Computed values

Crystal  Symmetry  Case  Method  Remark  Result
Ta(NMe2)5 adsorbed on bare β-Si3N4(0001)  -  coverage 0.67 per nm², reacted: split into TaC8H23N4 (on N and Si), H (on N) and C2H6N (on Si), 1 Ta-N and 1 C-H bonds opened  r²SCAN+rVV10  not checked against measurements; the surface is metastable, as it has a lower form; other products may be lower  adsorption energy with surface reaction, referenced to the gas-phase molecule (exothermic negative) -5.74 eV
HfZrO4  Pc  Ti on Hf's site next to interstitial H, polar orthorhombic phase, Hf and Zr in alternate (001) planes, charge -2, spin 1/2, about C1 symmetry, nucleus: Ti with 7 O at 2.05 to 2.51 Å, part of the defect and with the most spin  PBEsol on HSE06 geometries  transition-metal guests' couplings missed their lab check; much of the isotropic part may be the PAW potential's error; the orbital term is left out, and may be large  isotropic part of the ⁴⁷Ti hyperfine tensor 35.8 MHz
otherwise clean InAs(110)  -  reaction AsH2* + H* → AsH* + H2(g) (elimination from an adsorbed fragment; the group's H leaves with the other site's H, and its As atom bonds to that site) at two bonded surface atoms (In-AsH2 and As-H), 1.57 nm² cell  ωB97M-V//r²SCAN+rVV10  not checked against measurements; the surface rearranged as it relaxed  reaction energy to the separated products 0.74 eV; energy of reaction to the adsorbed products (desorption not included) 0.64 eV; energy needed to release the adsorbed product into the gas phase 0.10 eV
α-cristobalite SiO2(101) surface with 4.9 single silanol groups per nm²  -  band of the Si-C stretch of CH3 bonded to Si (mixed with the skeletal bend at Si bonded to C, two N and O; one mode per cell) at the reacting site after the step O-H* + SiMe2(NMe2)2 → O-SiMe(NMe2)2* + CH4, cell area 1.6 nm²  rev-vdW-DF2  not checked against measurements; the product may have lower forms  surface-normal component of the infrared intensity per cell 1.0 km/mol
HfO2 on (001)-oriented Si  -  O atom (bonded to 3 Hf at 2.01 to 2.25 Å; 0.4 Å from the defect's centre; 5.1 Å into the amorphous HfO2 from the interface) at an O vacancy (charge +2; 5.3 Å into the amorphous HfO2 from the interface) in a stack  PBEsol ΔSCF on HSE06 geometries  atoms' shifts narrowly missed their lab check; one small model of the interface; includes a wider rearrangement of the stack; atoms move off their sites; the defect has rebonded away from its first site; not converged with the cell's size  O 1s binding energy shift with respect to the same atom without the defect 0.61 eV; initial-state term of ΔEB(O 1s) relative to the same atom in the defect-free model 0.63 eV
SnS2-supported ZrSSe layer (S-Zr-Se bottom to top) in the registry halfway between AbC AcB and AbC BaC  -  site order bottom to top, uppercase = anion, coherently strained layers  HSE06-D3(BJ) on r²SCAN+rVV10 geometries  not checked against measurements  out-of-plane potential difference (top minus bottom, in vacuum) -36.9 mV
missing Si atom near the interface of SiO2 with Si(001) (model 3)  -  2.1 Å into the Si from interface 1, at a site bonded to 4 Si  HSE  one site in one model; one charge is only metastable; the defect moves or rebonds away from this site; includes a wider rearrangement of the stack; its rebonding leaves an atom further out short of a bond; this method missed its lab check  ε(-1/-2) − E_VBM, a-SiO2 4.87 eV; depth of the (-1/-2) defect level below the conduction band edge of amorphous SiO2 2.60 eV
AlN(0001), with three F for every four top Al atoms  -  surface Al atom (bonded to 3 N and F; 1.8 Å below the adsorbate-free surface's top heavy atom; one of 2 alike) beside intact adsorbed SiH4, coverage 1.00 per nm²  HSE06 ΔSCF on r²SCAN+rVV10 geometries  its lab check passed, but had no case like this; the slab has an unscreened polarization field; the slab's own field lowers the top's lines by roughly 0.55 eV against the substrate's; a bond of the surface opens  Al 2p3/2 BE shift from the substrate signal 0.89 eV
amorphous In-Ga-Zn-O (In:Ga:Zn = 2:1:3)  -  In atom (bonded to 4 O and 1 H; to 5 O without the defect; 1.91 Å from the defect) at an O vacancy holding one H (charge +1; as H on metal; the missing O was bonded to 1 In and 2 Zn; nearest metals Zn at 1.8 Å, In at 2.0 Å, Zn at 2.6 Å, Zn at 3.4 Å and Zn at 3.4 Å)  r²SCAN  such values missed their lab check, which had only other elements; a learned potential made the glass  ¹¹⁵In quadrupolar coupling constant C_Q -310 MHz; electric-field-gradient (EFG) asymmetry η 0.61
hydrogenated amorphous SiC with 42 atomic percent hydrogen (simulated as Si40C44H60)  -  reaction Si-C + CH3OH → Si-OCH3 + H-C of one molecule with one Si-C bond, at one 1.88 Å bond picked as typical, with the attacked Si bonded to 3 C and 1 Si, and the leaving C to 2 H and 2 Si at angles of 101°, 113° and 116° to the bond, with the molecule beside it, before it reacts  r²SCAN+rVV10  the glass is a bond-switching model  partial charge of the attacked silicon from Bader analysis 2.09 e; QTAIM charge of the leaving C atom -1.46 e; partial charge (Bader) on the molecule's O -1.19 e; Bader charge on the transferred H atom 0.61 e
NH3* on NH-precovered Rh(211), 9.4 NH nm⁻²  -  surface cell area 1.07 nm²  optB88-vdW//rev-vdW-DF2  the same calculation in rev-vdW-DF2 missed its lab check on clean surfaces; it binds differently on the clean surface  shift in adsorption energy vs. the clean surface (positive if weaker) 0.64 eV
reaction Si(OH)F2-OSi(OH)3 + HF + HCl (aq, Si-O cleavage, SiO2 cluster model)  -  with 3 extra water molecules treated explicitly, 1 mol L⁻¹ preassembled etchant, via an associative pathway  LC-ωPBE-D3(BJ)/SMD//B3LYP-D4  this method missed its lab check; the change with temperature is unreliable  log10 of the Eyring rate constant per bond (s⁻¹) at 80 °C and 1 M preassociated etchant 5.2
reaction H2* → 2 H* on I-precovered (4.9 nm⁻²), Al/Ir-terminated IrAl(110)  -  surface cell area 1.02 nm²  rev-vdW-DF2  this method missed its lab check on clean surfaces' barriers; the clean surface's value is doubtful; it binds differently on the clean surface  transition-state energy relative to that on the clean surface, both referenced to the gas phase 0.95 eV
zinc-blende ZnSe  F-43m  Ga on Zn's site, charge +1  HSE  -  isotropic on-site force constant of Ga 9.5 eV/Å²
the reaction Ir(EtCp)(cod)* + O* → Ir(cyclo[C(CHCH3)CHCHCHCH])(cod)* + OH* on Ir(211)  -  cod: 1,5-cyclooctadiene  harmonic transition-state theory on optB88-vdW//rev-vdW-DF2  the same calculation in rev-vdW-DF2 missed its lab check on barriers; an adsorbate's ring lies on the surface, and has nearly left its metal; a lower path, on which other bonds change too, may exist; the barrier may be far too high, as the path may not begin at the reactant's lowest pose  log10 of the forward rate constant in site⁻¹ s⁻¹ at 200 °C and unit coverages -3.4; log10 of the forward rate constant in site⁻¹ s⁻¹ at 300 °C and unit coverages -0.4; log10 of the forward rate constant in site⁻¹ s⁻¹ at 400 °C and unit coverages 1.7; log10(k_rev/s⁻¹) at 300 °C, per site at unit coverages -8.6
Ru  #194  random substitution of ruthenium by niobium, concentration of 6.2 per 100 host sites  GGA-PBEsol  -  theoretical density 12.4 g/cm3; volume dilatation referred to a perfect lattice of as many sites (uncertain by no less than 0.5 percentage points) 2.0 %
In-Ga-O in the amorphous phase (In:Ga at. ratio 1:2)  -  Ga atom (bonded to 5 O at 1.85 to 2.11 Å) (the lower in coupling of 2 such), quenched structure 3, no defects  HSE06 on r²SCAN geometries  such values missed their lab check; a learned potential made the glass  gallium-71 quadrupolar coupling C_Q -15.5 MHz
clean (2 × 1) Si(001) surface  -  band of the twist of SiH2 bonded to Cl and Ge (one mode per cell) at the reacting site after the step SiH3Cl(g) → SiH2Cl* + H* (at the two atoms of one dimer (bare Si and bare Ge)), cell area 2.4 nm²  GGA-PBEsol  not checked against measurements; the product may have lower forms  surface-normal component of the infrared intensity per cell 0.7 km/mol
Ag  Fm-3m  free-standing 0.71 nm thick (111) film, 3 atomic layers, with 6.9 N atoms/nm² adsorbed in an ordered layer on the top face, 300 K, current along [10-1]  PBEsol on rescaled r²SCAN geometries  not checked against measurements  G_ball/W (ΔEF = -0.2 eV) 4.12 G₀/nm; G_ball/W (ΔEF = -0.1 eV) 4.56 G₀/nm; G_ball/W (ΔEF = +0.1 eV) 3.60 G₀/nm; G_ball/W (ΔEF = +0.2 eV) 3.41 G₀/nm
lone antimony adatom on the graphene surface  -  -  GGA-PBEsol  the same calculation in r2SCAN+rVV10 missed its lab check on barriers; a barrier under about 0.01 eV isn't resolved  adatom migration barrier for hopping in the most favorable direction 0.001 eV
additional C atom in a-Ti35Al15N50  -  mean over sampled cells, zero-point vibrations neglected  PBEsol on rescaled r²SCAN geometries  not checked against measurements; the glass itself settled at a saddle, which makes this unsure; a most stable site has a host atom moved to another place, and a lower one may have been missed; a site's energy may be too low, if the glass itself settled; an unconverged hop may be higher; the glass itself settled at a site, which makes this unsure; for H in metallic glasses such barriers are mostly above the measured ones; a learned potential made the glass  diffusion energy barrier 3.09 eV
bare Pt(111)  -  intact adsorbed iPrOH, coverage 0.94 per nm²  r²SCAN on r²SCAN+rVV10 geometries  -  work function of the adsorbate-covered surface 4.81 eV
a-AlOF  -  ligand transfer F* + AlCl2(CH3) → Cl* + AlFCl(CH3), which hands Cl to a top Al atom (originally bonded to 4 F and 2 O), 1.39 nm² surface cell  rev-vdW-DF2//r²SCAN+rVV10  r2SCAN+rVV10 missed its lab check on barriers; a lower path may exist; a more strongly bound state lies off this path; one site of one small amorphous model; the barrier may be largely the molecule's release from another site; the starting site has a lower form  overall barrier height with desorption, max(Ej − Ei) for state j after state i 1.45 eV
exchange reaction IrCl(CO)3(g) + Al(C2H5)3(g) → Ir(C2H5)(CO)3(g) + Al(C2H5)2Cl(g)  -  -  transition-state theory with Eckart tunneling on ωB97M-V//ωB97X-D3(BJ)  not checked against measurements; overstated, as the saddle lies below the reactants  base-10 logarithm of the limiting high-pressure rate constant k∞ in cm³ molecule⁻¹ s⁻¹ at 100 °C -11.3; base-10 logarithm of the limiting high-pressure rate constant k∞ in cm³ molecule⁻¹ s⁻¹ at 200 °C -12.5; base-10 logarithm of the limiting high-pressure rate constant k∞ in cm³ molecule⁻¹ s⁻¹ at 300 °C -13.2; base-10 logarithm of the limiting high-pressure rate constant k∞ in cm³ molecule⁻¹ s⁻¹ at 400 °C -13.6
amorphous In-Ga-Zn-O (In:Ga:Zn = 1:2:1)  -  15 O atoms (those within 4 Å of the defect) at an O vacancy holding one H (charge -1; as H on metal; the missing O was bonded to 2 In and 1 Ga; nearest metals Zn at 1.6 Å, Ga at 1.7 Å, In at 2.3 Å, In at 2.5 Å and In at 3.7 Å)  r²SCAN  not checked against measurements; a learned potential made the glass; metals trap two of the electrons, and in HSE06 such forms are almost never as stable as charge +1; without the cell's charged background, about 0.2 eV higher per unit of positive charge  average initial-state O 1s core-level binding energy shift relative to the same atoms in the defect-free structure -0.07 eV
4H-SiC  P63mc  vanadium (V, which isn't a vacancy) on Si's site next to interstitial H, 4H polytype, charge -1, spin 1/2, on the hexagonal site of Si, about Cs symmetry  DD-PBE0 on HSE06 geometries  a mean over unlike nuclei or directions  total carbon spin population -0.04 electrons; total hydrogen spin population 0.03 electrons; total silicon spin population 0.07 electrons; total vanadium spin population 0.95 electrons
β-Ga2O3  -  S_O center, charge 0, at a 3-fold site of O, Cs symmetry, atom: the defect's S, with 3 Ga as neighbours  r²SCAN  -  single-atom spring constant k_max along the stiffest direction with all other atoms clamped 23.9 eV/Å²; on-site force constant along the intermediate principal axis (all other atoms fixed) 13.8 eV/Å²; on-site IFC (softest axis, other atoms fixed) 10.7 eV/Å²
alpha-Al2O3  -  nearest-neighbor C_Al–Va_Al pair, charge +2, C1 but nearly C3 symmetry, atom: the defect's C, with 3 O as neighbours  r²SCAN  the ground state's spin is unsure; a nearby empty level may soften the modes too much  highest local vibrational mode (LVM) frequency with only this atom allowed to move 1286 cm⁻¹; middle principal Einstein frequency of the atom with the rest of the lattice held fixed 1278 cm⁻¹; single-atom vibrational frequency in the softest direction with all other atoms frozen 714 cm⁻¹
GeS2 (amorphous)  -  reaction Ge-S + H2 → Ge-H + H-S of one molecule with one Ge-S bond, average of 3 typical bonds  r²SCAN+rVV10  barely checked against measurements; a learned potential made the glass; probably about 0.2 eV too low, to judge by coupled cluster on molecules  energy of the transition state with respect to the separated reactants (free molecule and glass) 2.03 eV; ETS − E(lowest state of the molecule beside the bond) 2.00 eV
monoclinic ZrO2  P21/c  N on O's site next to Ti on Zr's site, in its lowest form at each charge  HSE  not checked against measurements  relaxation volume at charge +2, Fermi level at the top of the valence band -2.7 Å3; relaxation volume at charge +2, Fermi level at the bottom of the conduction band -3.8 Å3
the gas-phase ligand exchange Ta(CH3O)5 + Zn(C2H5)2 → Ta(C2H5)(CH3O)4 + Zn(C2H5)(CH3O)  -  -  collision-limit rate theory on ωB97M-V//ωB97X-D3(BJ)  not checked against measurements; no saddle was found, and the real rate may be far lower  log10 of the upper-bound bimolecular rate constant in cm³/(molecule·s) at 100 °C (high-pressure limit) -19.4; log10 of the upper-bound bimolecular rate constant in cm³/(molecule·s) at 200 °C (high-pressure limit) -17.2; log10 of the upper-bound bimolecular rate constant in cm³/(molecule·s) at 300 °C (high-pressure limit) -15.7; log10 of the upper-bound bimolecular rate constant in cm³/(molecule·s) at 400 °C (high-pressure limit) -14.6
O vacancy with added H near the interface of orthorhombic Hf0.5Zr0.5O2(100) on amorphous SiO2  -  d = 0.3 Å from interface 2, in the o-Hf0.5Zr0.5O2 region  r²SCAN  one site in one model; the passivant doesn't stay bonded at the defect; its depth differs with its charge; this method missed its lab check  d(O-H), q = +3 0.975 Å; ωe of the O-H stretch, charge state +3 3641 cm⁻¹; anharmonic O-H stretch wavenumber, charge state +3 3467 cm⁻¹; harmonic ω(O-D) at charge state +3 2650 cm⁻¹; O-D local vibrational mode (LVM) frequency with anharmonic correction, charge state +3 2558 cm⁻¹